| Compound | Symmetry | System | Functional | Result |
|---|---|---|---|---|
| Zr3TiN4 | Pm-3m | - | PET-OMat-S (machine-learned potential) | E<sub>f</sub> -1.76 eV/atom |
| orthorhombic Co<sub>3</sub>NiTi<sub>2</sub> | Amm2 | - | PET-OMat-S (machine-learned potential) | E<sub>f</sub> -0.28 eV/atom |
| tetragonal YMnGa<sub>3</sub> | P4/mmm | - | DFT (PBE) | E<sub>f</sub> -0.40 eV/atom |
| LaRu2Ge2 | I4/mmm | +2% biaxial strain in the (110) plane | DFT (PBEsol) | mean atomic volume 18.8 A^3/atom |
| orthorhombic ordered W<sub>0.75</sub>Mo<sub>0.25</sub>C | Imm2 | uniaxial strain ε = -0.75% along [100] | DFT (PBEsol) | a 2.877 Å; b 11.30 Å; c lattice constant 5.026 Å; calculated density 14.14 g/cm3; average nearest-neighbour interatomic distance 2.183 Å; shortest C–neighbor distance in the first coordination shell 2.181 Å |
| tetragonal ordered Ga<sub>0.75</sub>Al<sub>0.25</sub>As | P-4m2 | (001)-plane biaxial strain: +1% | DFT (PBEsol) | ε<sub>⊥</sub> (normal to the (001) plane) -0.970 % |
| tetragonal Ba<sub>2</sub>ZrTiO<sub>6</sub> | P4/mmm | at 8 GPa | DFT (PBEsol) | mean atomic volume 13.1 A^3/atom |
| monoclinic Al<sub>5</sub>In<sub>3</sub>P<sub>2</sub>N<sub>2</sub>Sb<sub>4</sub> | Cm | - | DFT (PBE) | E<sub>f</sub> -0.17 eV/atom |